DFT results

Compound, Case, Functional, Remark, "E_B(Mo 3d5/2) (E_F = 0, calibrated to one experimental line) [eV]", Mo 3d5/2 binding energy shift relative to the substrate peak [eV]
bare Mo(110) surface, "surface Mo atom (bonded to 10 Mo, and to Hf of the adsorbate; 0.1 Å below the adsorbate-free surface's top heavy atom) beside intact adsorbed Hf(OEt)4, surface coverage 0.65 nm⁻²", RPBE ΔSCF on r²SCAN+rVV10 geometries, "its lab check passed, but had no case like this", 227.39, -0.50